Q: What does transition-state theory on r2SCAN+rVV10 give for the reaction Hf(NMe2)4 → C8H23HfN4* + H* (by C-H scission; Hf(NMe2)4 = tetrakis(dimethylamido)hafnium) at a full inhibitor layer of benzenethiol (bound by PhSH → C6H5* + S* + ½ H2; 2.0 per nm²) on clean tungsten (110) surface (1.48 nm² cell, gas at 10 Pa) (remark: not checked against measurements; a product has no bond to the surface, and might desorb; an unconfirmed saddle; with estimated vibrations)?
A: The lg(k_rev/s⁻¹), T = 250 °C is 10.5.

Task: estimate the PBEsol ΔSCF on HSE06 geometries result for a Si atom (bonded to 4 O at 1.59 to 1.63 Å; 3.4 Å from the defect's centre; 2.5 Å into the amorphous SiO2 from the interface) at interstitial H (charge -1; 0.1 Å into the Si from the interface) in a stack of Si(110)–SiO2 interface (remark: atoms' shifts narrowly missed their lab check; one small model of the interface; the frozen core made Si's shifts 12% too large in test molecules).
Answer: Si 2p core-level shift relative to the same atom in the defect-free structure -0.66 eV, Si 2p binding-energy shift excluding final-state screening, vs. the same atom with no defect -0.62 eV and final-state component of the Si 2p CLS vs. the same atom in the defect-free cell -0.04 eV

Q: What does ωB97M-V without VV10//ωB97X-D3(BJ) give for gaseous Mo(CO)(NO) (name: carbonyl(nitrosyl)molybdenum) (remark: not checked against measurements; a ground state's spin is unsure)?
A: The mean static electronic polarizability volume α′ is 12.9 Å^3.

Q: What does rev-vdW-DF2 give for the reaction SiH2F* → SiHF* + H* on Rh(211)?
A: The Si-H separation at the saddle point for the dissociating bond is 2.18 Å, the rigid-slab imaginary frequency at the first-order saddle point, given as a positive number is 225 1/cm, the net Bader charge of the adsorbate at the transition state is 0.49 e and the ΔE_ZPE‡ for the forward reaction is -0.02 eV.

Q: What does r2SCAN+rVV10 give for a C atom (in C7H10Pt; bonded to H and 2 C; one of 2 alike) of reacted Pt(MeCp)Me3 (split into C7H10Pt (on Co) and 2 × CH3 (on Co)) on bare Co(0001) (coverage 1.19 per nm²) (remark: other products may be lower)?
A: The bonded C–H distance is 1.08 Å, the shortest C–C bond is 1.37 Å, the d_max(C–C) is 1.45 Å and the height z (z = 0 at the top heavy atom of the adsorbate-free surface) is 3.7 Å.

Task: estimate the HSE06-D3//r2SCAN+rVV10 result for iPrNH2 adsorbed on α-cristobalite SiO2(101) with 4.9 single silanols per nm² (coverage 0.61 per nm², intact) (remark: the same calculation in r2SCAN+rVV10 missed its lab check).
Answer: adsorption energy, negative when adsorption is favourable -1.01 eV

Q: What does r2SCAN+rVV10 give for a neutral O atom on N's site in clean GaN(11-20) (1.14 nm² cell) (remark: the dopant has lost some of that site's bonds)?
A: The Bader charge of the O atom (in the second atomic layer) is -1.35 e.

Q: What does ωB97M-V/SMD//B3LYP-D4 with no outer waters give for the aqueous conversion of [Ru(SO4)(H2O)5]⁺ (octahedral, doublet, ligand bound by 1 sulfuryl O) to [Ru(HSO4)(OH)(H2O)4]⁺ (octahedral, doublet, ligand bound by 1 sulfuryl O, protonated at sulfuryl O) (balanced by liquid water; ligand, in any protonation state: sulfate) (remark: not checked against measurements)?
A: The standard Gibbs energy change (ΔG°, 25 °C) is 10.0 kJ mol⁻¹.

Task: estimate the LC-ωPBE-D3(BJ)/SMD//B3LYP-D4 with no outer waters result for the aqueous conversion of [As(C2H4NO2)(OH)5]⁻ (octahedral, singlet, ligand bound by 1 amine N) to [AsO2(C2H4NO2)(OH)]⁻ (tetrahedral, singlet, ligand bound by 1 amine N) (balanced by liquid water; ligand, in any protonation state: glycinate) (remark: not checked against measurements).
Answer: standard Gibbs energy change (ΔG°, 25 °C) -7.0 kJ mol⁻¹

Task: estimate the ωB97M-V/SMD//B3LYP-D4 result for the intermediate in the aqueous cleavage of the Si-C bond of Si(OH)3-CH2SiH3 (a cluster model of SiC or SiCO) by OH⁻ with N(CH3)4⁺ (3 further explicit waters, etchant at 1 mol/L, its parts already together, associative path; at this point: adduct).
Answer: Wiberg bond index of the Si–C bond to the leaving group 0.72, IAO charge on the central Si atom 1.76 e and IAO charge q(C) of the leaving atom -1.11 e

Q: What does r2SCAN on HSE06 geometries give for S at a substitutional site complexed with a lattice vacancy in diamond cubic Si [Fd-3m, No. 227] (charge -1, spin 1/2, about Cs symmetry, nucleus: Si with 4 Si at 2.36 to 2.38 Å, 6.24 Å from the atom with the most spin, mean of 2 alike) (remark: sensitive to the k-mesh; rough, as it's sensitive to the k-mesh; the isotropic part lacks core polarization)?
A: The isotropic ²⁹Si hyperfine parameter A_iso is -16.7 MHz and the ²⁹Si dipolar hyperfine coupling T (A∥ = a_iso + 2T) is -1.92 MHz.

Q: What does r2SCAN give for ordered Mg0.75Hg0.25 [R32, No. 155] (r2SCAN structure)?
A: The ρ₀λ product along a (constant mean free path approximation) is 17.0 ×10⁻¹⁶ Ω m², the ρλ along the c axis at constant λ is 18.7 ×10⁻¹⁶ Ω m² and the resistivity-mean free path product ρλ in the constant-λ approximation (from the orientationally averaged conductivity) is 17.5 ×10⁻¹⁶ Ω m².

Task: estimate the RPBE on rescaled rev-vdW-DF2 geometries result for atomic O on the Ta(110) surface (1.6 O atoms/nm², most stable site) (remark: the same calculation in rev-vdW-DF2 missed its lab check on pure metals).
Answer: adsorption energy of O relative to H2O(g) − H2(g) (negative = exothermic) -2.37 eV

Q: What does r2SCAN + spin-orbit coupling + Boltzmann transport with a constant mean free path give for WC-type MoC (r2SCAN structure) (remark: the same calculation in r2SCAN missed its lab check)?
A: The apparent carrier density 1/(e·abs(⟨RH⟩)) at 295 K is 1.34 ×10²² cm⁻³ and the μH/λ at 295 K (mean free path λ in nm) is 2.68 cm2/V·s.

Q: What does r2SCAN give for In at a substitutional site in fcc Au (remark: the same calculation in PBEsol missed its lab check)?
A: The defect relaxation volume is 3.1 Å^3, the dE_f/dε for biaxial strain in the (111) plane, tension positive is -16 meV/% and the strain derivative of the defect formation energy under uniaxial tension along [100] is -2 meV/%.

Q: What does PBEsol + dilute-defect thermodynamics give for Zr vacancy in Zr4Al3 [P6/mmm] (the 2e Zr site) (remark: not checked against measurements)?
A: The low-T effective defect formation energy, E_f^eff, for the on-stoichiometry crystal is 2.24 eV.

Q: What does HISS give for interstitial Cl in a non-crystalline In-Ga-Zn mixed oxide (In:Ga:Zn = 1:2:1 by moles of metal) (Fermi level at the conduction band minimum, against ½Cl2) (remark: a learned potential made the glass; not checked against measurements)?
A: The formation energy standard deviation among defect sites, charge -1 is 0.63 eV.

Task: estimate the ωB97X-D3(BJ) result for the gas-phase silylation reaction ScCl3 + Si2H6 → Sc(SiH3)Cl2 + SiH3Cl.
Answer: r_Sc–Si (new bond in product 1) 2.68 Å, Mayer bond order of the new Sc-Si bond in the first product 0.94, partial atomic charge (Hirshfeld) on Sc in product 1 0.65 e, length of the newly formed Si–Cl bond in the second product 2.05 Å, Mayer bond order (MBO) of the newly formed Si–Cl bond in the second product 1.13 and partial atomic charge of silicon in the second product (Hirshfeld method) 0.34 e

Task: estimate the r2SCAN+rVV10 result for one Ti atom on free-standing monolayer 1H-MoS2 with two S vacancies, one in each face and as close as they can be, at 6% biaxial tension (remark: this method missed its lab check).
Answer: binding strength at the deepest site, measured from the isolated atom (positive if bound) 5.82 eV, energy of the Ti atom at its global minimum site, bulk Ti as reference -0.95 eV and lowest-energy-site energy with respect to an adatom on the pristine monolayer -2.39 eV

Task: estimate the ωB97M-V without VV10//ωB97X-D3(BJ) result for gaseous GeH2(SMe2) (name: (dimethyl sulfide)dihydridogermanium) (remark: not checked against measurements).
Answer: mean static electronic polarizability volume α′ 13.4 Å^3

Q: What does ωB97M-V//ωB97X-D3(BJ) give for the gas-phase Br-loss channel [SiFBr]⁺ → [SiF]⁺ + Br (remark: not checked against measurements)?
A: The energy of dissociation at 0 K is 1.21 eV.

Task: estimate the HISS result for interstitial H complexed with interstitial O in beta-Si3N4 [P6_3/m, No. 176] (net spin 0 μB at charge +1 and 1 μB at charge 0) (remark: a lower electronic state was found; one charge is never the lowest (negative U); the carrier changes its orbital on the way; such barriers missed their lab check, and real ones can be far lower).
Answer: Marcus barrier for electron capture in charge state +1 0.09 eV, classical activation energy for hole capture at charge 0, from the CC diagram 0.30 eV and Eb (Marcus), hole capture, q = 0 0.26 eV

Q: What does r2SCAN + a Boltzmann size-effect model give for CaCu5-type LaCu5 [P6/mmm] ((10-10) top surface, current along [0001], single crystal with fully diffuse surfaces) (remark: not checked against measurements; its bulk resistivity comes from a calculation that missed its lab check; the phonons aren't converged)?
A: The line resistivity at 295 K (5 nm CD, aspect ratio 1) is 22.5 μΩ cm, the line resistivity at 295 K (10 nm CD, aspect ratio 1) is 18.5 μΩ cm and the line resistivity at 295 K (20 nm CD, aspect ratio 1) is 16.5 μΩ cm.

Q: What does r2SCAN+rVV10 give for a bilayer of α-In2Se3-type Ga2S3 (fourfold side down) in AbBcA CaAbC stacking (sites lettered from the bottom, anions in capitals) (remark: not checked against measurements)?
A: The valence-band maximum (VBM) aligned to the vacuum above the slab (at a fraction 0.31 of the Γ→M line) is -7.161 eV, the layer-projected weight of the valence band maximum (VBM) on layer 1 from the bottom is 0.00 %, the layer-projected weight of the valence band maximum (VBM) on layer 2 from the bottom is 100 %, the EC(M) − E_vac,top is -6.564 eV, the layer 1 contribution to the CBM (layers counted from the bottom) is 99 % and the layer 2 contribution to the CBM (layers counted from the bottom) is 1 %.